{"formula": "complexation reaction [Ir(H2O)6]³⁺ + C2H7NO = [Ir(C2H7NO)(H2O)4]³⁺ + 2 H2O in water", "case": "ligand, in any protonation state: ethanolamine", "xc": "PBE0-D3(BJ)/SMD//B3LYP-D4 with no outer waters", "remark": "the same calculation in ωB97M-V/SMD missed its lab check; the method's mean absolute error on like measurements is 10.0 log units", "log10 of the binding constant at 25 °C": 19.5}